Formula, Symmetry, Method, Result
NiIn2S4, Imma, r²SCAN, DOS-weighted average of E − E_VBM over occupied S 3p states -2.78 eV
TiRb2SeS2, Cmcm, r²SCAN+rVV10, DOS-weighted average of E − E_VBM over occupied S 3p states -2.11 eV
C13H14Cl2SiZr, P-1, r²SCAN+rVV10, DOS-weighted average of E − E_VBM over occupied Cl 3p states -2.17 eV
Cs3USe4, P2/c, r²SCAN+rVV10, DOS-weighted average of E − E_VBM over occupied Se 4p states -1.31 eV